Simulation summary

With PET-OMat-S (machine-learned potential), we obtain for TiNi6Al (Pmm2) (remark: without LO-TO splitting) a highest Γ-point phonon frequency of 327 cm-1. Calculations on Mo4Ir3Ni3 (P3m1) with MACE-MPA-0 (machine-learned potential) (remark: without LO-TO splitting) yield a highest Γ-point phonon frequency of 220 cm-1.